First-principles data

InAlN$_2$ (P3m1), neutral N vacancy (site 5 of 6), supercell of 36 atoms by PBE+D3(BJ) (remark: doubtful: the moment doesn't fit the electron count, so bands are partly filled on this k-mesh) => total magnetization of the cell 0.836 Bohr magnetons, maximum spin magnetic moment on a single atom 0.038 Bohr magnetons
MgZnO2 (Cm), neutral Zn vacancy (site 1 of 4), 32-atom cell by DFT-PBEsol => total magnetization of the cell 2 Bohr magnetons, maximum spin magnetic moment on a single atom 0.409 Bohr magnetons
MnNi$_2$TiO$_6$ (R3), substitutional Pb impurity at the Ni site (site 1 of 2), 1 of 8 replaced by DFT-PBE => total magnetization of the cell 2 Bohr magnetons, maximum spin magnetic moment on a single atom 2.458 Bohr magnetons
carbon, substitutional N in a sheet, N doping level: 5.56% by SCC-DFTB+LJ (tight binding) (remark: doubtful: the moment doesn't fit the electron count, so bands are partly filled on this k-mesh) => total magnetization of the cell 0.555 Bohr magnetons, maximum spin magnetic moment on a single atom 0.086 Bohr magnetons
MoSSe, substitutional Bi impurity at the Mo site (next to 4 S and 2 Se) in a sheet, Bi doping level: 12.5% by DFT-PBEsol (remark: doubtful: the moment doesn't fit the electron count, so bands are partly filled on this k-mesh) => total magnetization of the cell 0.549 Bohr magnetons, maximum spin magnetic moment on a single atom 0.073 Bohr magnetons
Na2CoSnO4 (C2/m), Sb substituting for Co, 1 in 4 by DFT-r2SCAN => total magnetization of the cell 8 Bohr magnetons, maximum spin magnetic moment on a single atom 2.373 Bohr magnetons
enargite-type copper thiophosphate, neutral P interstitial, supercell of 32 atoms by PBE+D3 => total magnetization of the cell 0.962 Bohr magnetons, maximum spin magnetic moment on a single atom 0.132 Bohr magnetons
Ga$_2$AlN$_3$ (I$\bar{4}$m2), substitutional Ge impurity at the N site (next to 4 Ga), 1 of 15 replaced by TASK => total magnetization of the cell 1 Bohr magnetons, maximum spin magnetic moment on a single atom 0.161 Bohr magnetons